DFT results

According to r2SCAN, Ni2PdTe4 (Fd-3m, No. 227) has a formation energy of -0.27 eV/atom.
According to r2SCAN, Zr2RuAl3 (R-3m, No. 166) has a formation energy of -0.67 eV/atom.